DFT results

alpha-Ta2C (space group P-3m1), +1% biaxial strain in the (0001) plane | WC | calculated band-gap energy 0.00 eV [experimental value: unstrained Ta2C (P-3m1): band gap 0 eV (a metal, no gap)]
Mo$_{2}$W$_{2}$S$_{3}$Te$_{5}$ (space group Pm), uniaxial [100] strain of +1.5%, laterally clamped | r2SCAN | calculated band-gap energy 0.61 eV